Computed values

| formula | symmetry | case | functional | remark | result |
|---|---|---|---|---|---|
| Ru2AuAl3 (110) | P4/mmm, No. 123 | 8.7 Å thick film | HSE | - | work function 4.81 eV |
| AgCu2 | I4/mmm | neutral Ag vacancy, 27-atom cell | GGA-PBEsol | - | D(E) averaged from about 0.4 eV below to about 0.4 eV above E_F 0.298 states/eV per atom |
| Ca2ZrPt3Ge4 | P-4m2, No. 115 | neutral missing Pt atom (V_Pt) (5-fold site), 30 atoms per supercell, pure elements as reference | OFR2 | doubtful: it includes the strain energy of another functional's geometry | formation energy 1.95 eV |
| LiSbF6 | R-3, No. 148 | Zn incorporated on the Li sublattice (Zn_Li), substitution level 1/4 | mTASK | doubtful | cell spin magnetic moment 0.491 μB; highest spin magnetic moment among all atomic sites 0.066 μB |
| IrPt4Ni5 | P4/mmm, No. 123 | Pd incorporated on the Pt sublattice (Pd_Pt) (site 2 of 2), 25% Pd-doped | HSE | - | D(E) averaged from about 0.4 eV below to about 0.4 eV above E_F 0.407 states/eV per atom; spin polarization ratio near the Fermi energy -37.41 %; cell spin magnetic moment 7.936 μB; highest spin magnetic moment among all atomic sites 1.321 μB |
| La2PdN2 | I4/mmm, No. 139 | - | GGA-PBEsol | - | Hill shear modulus 55.07 GPa; modulus of elasticity (Hill average) 143.2 GPa; Hill-averaged Poisson ratio 0.301; aggregate compressional wave velocity V_P 4.942 km/s; v_t (polycrystal) 2.638 km/s; Debye temperature from elastic constants 339.2 K |
| RbNaHg2Br6 | R-3 | - | HSE | - | theoretical min. direct gap 3.244 eV |
| GeSiC3 | Cm, No. 8 | neutral missing Ge atom (V_Ge) (site 2 of 2), calculated in a cell of 50 atoms | r²SCAN+SOC | - | D(E) averaged from about 0.4 eV below to about 0.4 eV above E_F 0.116 states/eV per atom |
| Zr4CO | Pnc2 | neutral Zr interstitial, 24-atom cell | optPBE-vdW | - | D(E) averaged from about 0.4 eV below to about 0.4 eV above E_F 0.649 states/eV per atom |
| Ru5Co (10-10) | R32, No. 155 | 6.6 Å thick film | r²SCAN | - | D(E) averaged from about 0.2 eV below to about 0.2 eV above E_F 1.080 states/eV per atom; spin polarization ratio near the Fermi energy 7.50 %; highest spin magnetic moment among all atomic sites 2.075 μB |
| WMo3 | Fm-3m, No. 225 | - | MS2 | - | reflectance (589 nm) 55.82 %; 589 nm refractive index 4.177; extinction coefficient k at 589 nm 3.320; 193 nm refractive index 1.016; extinction coefficient k at 193 nm 3.312 |
| Cd5STe4 (11-20) | R3m, No. 160 | 4.5 Å thick film | LDA | doubtful: it includes the strain energy of another functional's geometry | surface energy 0.29 J m⁻² |
| In4Ga2P3Sb3 | P1 | neutral In vacancy (site 4 of 4), 36-atom cell, from the pure elements | HSE | doubtful: it includes the strain energy of another functional's geometry | formation energy 2.17 eV |
| Na2TlPO4 | I-42m, No. 121 | - | LDA | doubtful: it includes the strain energy of another functional's geometry | ΔE_f -2.19 eV atom⁻¹ |
| La2Ni2SbP | P-6m2, No. 187 | neutral Sb-on-P antisite defect (Sb_P), calculated in a cell of 24 atoms | r²SCAN | - | average outward displacement of the defect's nearest neighbors 0.167 Å; maximum change in position of a host atom 0.167 Å |
| Au6InBi5 | R32, No. 155 | - | PET-OMat-S (machine-learned potential) | - | volume per atom 25.9 A^3/atom |
| Cu7Zn | Fm-3m | - | r²SCAN+D3(BJ)-ATM | - | D(E) averaged from about 0.4 eV below to about 0.4 eV above E_F 0.276 states/eV per atom |
| Ca3NiGa3 | P-1, No. 2 | Fe incorporated on the Ni sublattice (Fe_Ni), substitution level 1/4 | BLYP | doubtful: it includes the strain energy of another functional's geometry | substitution energy E_sub 1.08 eV |
| MgSc4PdCu2 (11-20) | R-3m, No. 166 | 4.7 Å thick film | HSE12s | doubtful: it includes the strain energy of another functional's geometry | surface energy 1.20 J m⁻² |
| Se | - | (001) film, about 11 Å thick | LDA | - | D(E) averaged from about 0.2 eV below to about 0.2 eV above E_F 0.364 states/eV per atom |
| Ta2Sn (100) | I4/mmm, No. 139 | 8.8 Å thick film | HSE | doubtful: it includes the strain energy of another functional's geometry | surface energy 2.40 J m⁻² |
| Mn3C2 (0001) | R-3c, No. 167 | 4.4 Å thick film | r²SCAN | - | magnetization M 1.60 Bohr magnetons per atom |
| Mg4Nb4FeRu3Ni4 | P-43m | - | r²SCAN | - | ΔE_f -0.13 eV atom⁻¹ |
| CrI3 | P-31m | neutral I vacancy, 24-atom cell | HSE06+D3(BJ) | - | theoretical E_gap (HOMO-LUMO) 0.374 eV; cell spin magnetic moment 19 μB; highest spin magnetic moment among all atomic sites 3.586 μB |